{"formula": "Rb2NiSb2", "case": "(100) thin film, roughly 7 angstroms thick, using the ordered phase's crystallographic axes, outermost antimony atoms replaced by phosphorus", "xc": "LDA", "valence band maximum below the vacuum level [eV]": 2.08}
{"formula": "orthorhombic MgHg2Te3", "sg": "No. 36", "case": "(1 0 0) surface plane, 20.6-Å-thick slab", "xc": "PBEsol", "valence band maximum below the vacuum level [eV]": 5.23}
{"formula": "tetragonal Cs2NiH4", "sg": "No. 139", "case": "(1 0 0) surface plane, 15.2-Å-thick slab", "xc": "LDA", "valence band maximum below the vacuum level [eV]": 3.25}
{"formula": "rhombohedral Pb2O3 (dilead trioxide)", "sg": "No. 148", "case": "(11-20) surface plane, 5.8-Å-thick slab", "xc": "HSE06", "valence band maximum below the vacuum level [eV]": 6.20}